Calculations on Mo2Ti(0001) surface (P-3m1, #164) (8.3 Å thick) with PET-MAD-S 1.6 (machine-learned potential) yield a surface formation energy of 3.53 J/m².
Calculations on Sb_Te in Cu2MgSnTe4 (P-42m, #111) (1/16 substitution) with PBEsol yield an electronic density of states near the Fermi level (within about 0.4 eV) of 0.316 states/eV per atom.